Calculated properties

## rock-salt SnSe [Fm-3m], -1.5% uniaxial strain along [111]
LDA results
remark: without LO-TO splitting
highest optical phonon frequency at Γ: 54 cm^-1

## LiNbO3-type ZnSnO3 [R3c], +1.5% uniaxial strain along [1-100]
DD-r2SCANH results
calculated Eg: 4.1 eV
experimental value: unstrained ZnSnO3 (R3c): band gap 3.4 eV

## CaOCl [C2/m]
r2SCAN+D3(BJ) results
remark: doubtful
me*: 1.28 m_e

## CaZrGe2O7 [C2]
r²SCAN results
V/N: 13 Å3/atom

## molybdenum iron silicide (MoFe3Si2) [P4/mmm], +1.6% uniaxial strain along [001], other dimensions held
r²SCAN results
remark: without LO-TO splitting
highest optical phonon frequency at Γ: 449 cm^-1

## CuAu-ordered InCuTe2
PBEsol results
maximum zone-centre vibrational frequency of the computational cell: 177.5 cm^-1

## iron nitride (Fe3N2) [I4/mmm], +0.75% uniaxial strain along [100]
r²SCAN results
remark: not the ground state; doubtful: the cells may be in different spin or electronic states, so their differences needn't come from the stated change
V/N: 10 Å3/atom

## intermetallic NbRh2Cu [P4/mmm]
HSE06 results
lowest q = 0 optical phonon frequency ν_opt (minus sign if imaginary): 119.2 cm^-1